Simulation summary

When lithium tetracyanoborate (LiBC4N4) in P-43m is calculated with r2SCAN+rVV10, the shear elastic modulus is 5 GPa and the Young's modulus of elasticity is 14 GPa.
When PbSe3 in P21/m is calculated with r2SCAN+rVV10, the shear elastic modulus is 10 GPa and the Young's modulus of elasticity is 25 GPa.